[RPBE] Si2H6/Mo(110), clean surface, molecular adsorption, coverage 0.89 nm⁻² (remark: the same calculation in r2SCAN+rVV10 missed its lab check; partly dissociated, with a bond stretched by over 18%; at best metastable, as a reacted form is lower in r2SCAN+rVV10): adsorption energy (negative if bound) = -3.34 eV
[scalar-relativistic Hartree-Fock] pair of neutral Ge and Sr atoms in vacuum, lowest-energy electronic solution found, vs. two non-interacting atoms (remark: not checked against measurements): pair interaction energy at an interatomic distance of 0.3 Å = 7851.0 eV, pair interaction energy at an interatomic distance of 0.35 Å = 5287.3 eV, pair interaction energy at an interatomic distance of 0.4 Å = 3693.5 eV, pair interaction energy at an interatomic distance of 0.45 Å = 2630.0 eV, pair interaction energy at an interatomic distance of 0.5 Å = 1935.4 eV, pair interaction energy at an interatomic distance of 0.6 Å = 1086.2 eV
[rev-vdW-DF2//r2SCAN+rVV10] acetic acid adsorbed on α-cristobalite SiO2(101) with 2.4 OSiMe3 and 2.4 OH per nm², molecular adsorption, coverage 0.61 nm⁻² (remark: not checked against measurements; distant slab atoms move, so it may depend on the cell's size; one of several forms of this termination; at best metastable, as a reacted form is lower in r2SCAN+rVV10): adsorption energy (negative if bound) = -0.76 eV
[DFT-HSE06] β-silicon nitride, C substituting for Si paired with an interstitial O atom (C(Si)–O(i)), global-minimum configuration found for each charge state (remark: not checked against measurements): relaxation volume (charge state -2, electron reservoir at the VBM) = 3.3 Å3, relaxation volume ΔV_rel of the -2 charge state, Fermi energy at the conduction band edge = -1.2 Å3, dE_f/dε_∥ ((001) biaxial strain, tension positive, charge state -2, E_F = E_VBM) = -125 meV/%, dE_f/dε for uniaxial stress ∥ [100] (ε > 0 in tension, q = -2, E_F = E_VBM, min. over orientations) = -94 meV/%, upper limit over orientations of the formation energy vs. tensile strain slope, uniaxial stress along [100], charge -2, Fermi energy at the valence band edge = -5 meV/%